interface of lead titanate with KxAg1−xNbO3 (x = 0.5), coherently strained to (001)-oriented K0.5Ag0.5NbO3 by a dielectric-dependent hybrid + spin-orbit coupling (remark: this method failed a lab check: barrier for electrons) → conduction band offset (K0.5Ag0.5NbO3 relative to PbTiO3) -0.449 eV